Simulation summary

Ni(CH2CHCH2)2* dissociation to Ni(CH2CHCH2)(CH2CHCH)* and H* on the Al/Ni-terminated NiAl(110) surface with 22.4 preadsorbed Ni atoms per nm², in-plane cell area 0.94 nm² | RPBE//rev-vdW-DF2 (remark: the surface itself rearranges; it binds differently on the clean surface) | energy of the transition state less that on the clean surface, both relative to the gas: -2.17 eV